{"formula": "zinc-blende silicon carbide", "case": "substitutional In on the Si site (InSi), q = -1, without phonon-carrier scattering", "xc": "HSE06 (partly with r²SCAN force constants) + T-matrix and Boltzmann transport", "remark": "the same calculation in r2SCAN missed its lab check on dopants that give free carriers; the defect's scattering is probably a little low; may not be converged in the phonon mesh; rough, as it's largely extrapolated to long waves; from a small supercell, whose images affect the defect strongly", "kL (300 K, defect conc. 1e21 cm⁻³) [W m⁻¹ K⁻¹]": 71.8}